First-principles data

| compound | symmetry | case | method | result |
|---|---|---|---|---|
| rhombohedral Mo₃Se₃I | R-3, #148 | neutral I vacancy (V_I), 28 atoms per supercell | r2SCAN+SOC | average DOS within approximately ±0.4 eV of the Fermi level 0.465 states/eV per atom |
| Sc5Ge3 | P63/mcm | Nb substituting for Sc (8-fold site), 10% Nb | WC | average DOS within approximately ±0.4 eV of the Fermi level 0.732 states/eV per atom |
| trigonal Ba₃ScTi₂O₉ | P-3m1, #164 | Bi substituting for Ti (Bi_Ti), 1-in-4 replacement | r2SCAN meta-GGA | average DOS within approximately ±0.4 eV of the Fermi level 0.320 states/eV per atom; spin polarization near the Fermi level -31.03 %; net magnetic moment of the simulation cell (spin only) 0.987 μ_B; max. atomic spin moment m_s 0.199 μ_B |
| hexagonal Re₃CdGe₂ | P6/mmm, #191 | - | HSE06 hybrid DFT | average DOS within approximately ±0.4 eV of the Fermi level 0.448 states/eV per atom; Voigt–Reuss–Hill shear modulus 92.03 GPa; Young's modulus (Voigt–Reuss–Hill average) 240.0 GPa; C11 388.7 GPa; C12 158.4 GPa; C13 100.5 GPa |
| tetragonal SrAu₂Al₂ | P4/nmm, #129 | - | r2SCAN meta-GGA | average DOS within approximately ±0.4 eV of the Fermi level 0.444 states/eV per atom |
| Nb5C4N | R-3m | S substituting for N, 1 in 4 | DFT (PBEsol) | average DOS within approximately ±0.4 eV of the Fermi level 0.371 states/eV per atom |
| trigonal Mg₃PdGa₂Al₃ | P31m, #157 | - | DFT (PBEsol) | average DOS within approximately ±0.4 eV of the Fermi level 0.348 states/eV per atom |
| orthorhombic MnAg₃Pt₅ | Imm2, #44 | - | DFT (PBEsol) | average DOS within approximately ±0.4 eV of the Fermi level 0.810 states/eV per atom; spin polarization near the Fermi level 10.90 %; max. atomic spin moment m_s 3.772 μ_B; E_mix (ref. MnPt₈ and MnAg₈, both I4/mmm) 35.02 meV atom⁻¹ |
| hexagonal Ta₂CN | P-6m2, #187 | Ti substituting for Ta (Ti_Ta) (site 1 of 4), Ti doping level: 12.5% | DFT (PBEsol) | average DOS within approximately ±0.4 eV of the Fermi level 0.533 states/eV per atom; spin polarization near the Fermi level 1.17 %; net magnetic moment of the simulation cell (spin only) 0.854 μ_B; max. atomic spin moment m_s 0.450 μ_B |
| Ag5In | P-62m | Pb substituting for In, 1 in 6 | HSE06 hybrid DFT | average DOS within approximately ±0.4 eV of the Fermi level 0.254 states/eV per atom |
| tetragonal La₂Ir₃AgGa₄ | P-4m2, #115 | neutral La-on-Ga antisite defect (La_Ga) (site 2 of 3), 30 atoms per supercell | HSE06 hybrid DFT | average DOS within approximately ±0.4 eV of the Fermi level 0.492 states/eV per atom |
| rhombohedral SiGe₃₅C₄ | R3m, #160 | - | DFT (PBEsol) | average DOS within approximately ±0.4 eV of the Fermi level 0.098 states/eV per atom |
| G-phase MnAl₁₂ | - | Pb substituting for Al (Pb_Al), 1-in-24 replacement | HSE06 hybrid DFT | average DOS within approximately ±0.4 eV of the Fermi level 0.244 states/eV per atom |
| L12 Au₃Cu | - | Pd substituting for Cu (Pd_Cu), Pd doping level: 25% | HSE06 hybrid DFT | average DOS within approximately ±0.4 eV of the Fermi level 0.246 states/eV per atom |
| trigonal ZrMo₃S₅Te₃ | P3m1, #156 | - | HSE06+D3(BJ) | average DOS within approximately ±0.4 eV of the Fermi level 0.140 states/eV per atom; spin polarization near the Fermi level 19.92 %; max. atomic spin moment m_s 0.352 μ_B |
| cubic HfNi₄Au | F-43m, #216 | neutral Au-on-Ni antisite defect (Au_Ni), 24 atoms per supercell | DFT-LDA | average DOS within approximately ±0.4 eV of the Fermi level 0.672 states/eV per atom |
| VWIr2 | Imma | - | DFT (PBEsol) | average DOS within approximately ±0.4 eV of the Fermi level 0.707 states/eV per atom |
| Zr3TaSe7Te | Cm | - | HSEsol | average DOS within approximately ±0.4 eV of the Fermi level 0.257 states/eV per atom |
| cubic TiAgCu₄ | F-43m, #216 | Au substituting for Cu (Au_Cu), 1-in-16 replacement | MS-PBEl | average DOS within approximately ±0.4 eV of the Fermi level 0.586 states/eV per atom |
| rhombohedral Ti₂Cr₂C₃N | R-3m, #166 | - | r2SCAN+rVV10 | average DOS within approximately ±0.4 eV of the Fermi level 0.515 states/eV per atom |
| tetragonal LiAg₄Zn₄ | I4/mmm, #139 | - | r2SCAN+SOC | average DOS within approximately ±0.4 eV of the Fermi level 0.252 states/eV per atom |
| tetragonal Y₂PdGa₇ | P4mm, #99 | - | HSE06 hybrid DFT | average DOS within approximately ±0.4 eV of the Fermi level 0.236 states/eV per atom |
| hexagonal CaPt₃Cu₂ | P6/mmm, #191 | neutral Ca self-interstitial (Caᵢ), 36 atoms per supercell | r2SCAN meta-GGA | average DOS within approximately ±0.4 eV of the Fermi level 0.503 states/eV per atom |
| NiAs-type IrSn | - | Ca substituting for Sn (Ca_Sn), Ca doping level: 4.17% | DFT (PBEsol) | average DOS within approximately ±0.4 eV of the Fermi level 0.469 states/eV per atom |